DFT results

TaW5Mo2 (Pm) by MACE-MPA-0 (machine-learned potential) => lowest optical phonon frequency at Γ (imaginary shown as negative) 88.38 cm-1